Calculated properties

HfPtAl (#186) / r2SCAN meta-GGA / ρ 12.60 g/cm^3 / signed distance to the hull of all other phases (positive above) 99 meV atom⁻¹ / energy of cohesion 6.23 eV per atom / electronic density of states at the Fermi level N(EF) 0.72 per eV per atom
ZnS2O7 (P-1) / DFT (PBE) / ρ 2.82 g/cm^3 / signed distance to the hull of all other phases (positive above) -27 meV atom⁻¹ / energy of cohesion 4.20 eV per atom
K2Ti(BO3)2 (#166) / r²SCAN+rVV10 / ρ 3.17 g/cm^3 / signed distance to the hull of all other phases (positive above) -8 meV atom⁻¹ / energy of cohesion 6.08 eV per atom
Rb5CuO2S (#123) / r²SCAN+rVV10 / ρ 3.44 g/cm^3 / signed distance to the hull of all other phases (positive above) 11 meV atom⁻¹ / energy of cohesion 3.08 eV per atom
SiO2 (#20) / r2SCAN meta-GGA / ρ 2.23 g/cm^3 / signed distance to the hull of all other phases (positive above) 9 meV atom⁻¹ / energy of cohesion 6.46 eV per atom [lab value: density = 2.26 g/cm³ (α-tridymite, natural mineral); SiO2 (phase not stated): cohesive energy = 6.24 eV per atom (atomization enthalpy at 298 K, from measured heats, thermochemical cycle)]
YZnSn2 (P4/nmm) / r2SCAN meta-GGA / ρ 6.99 g/cm^3 / signed distance to the hull of all other phases (positive above) 32 meV atom⁻¹ / energy of cohesion 3.51 eV per atom / electronic density of states at the Fermi level N(EF) 0.39 per eV per atom
ScTiN2 (R-3m) / DFT (PBE) / ρ 4.83 g/cm^3 / energy of cohesion 6.81 eV per atom / electronic density of states at the Fermi level N(EF) 0.34 per eV per atom
LaNbO3 (#62) / r2SCAN meta-GGA / ρ 6.89 g/cm^3 / signed distance to the hull of all other phases (positive above) 162 meV atom⁻¹ / energy of cohesion 6.84 eV per atom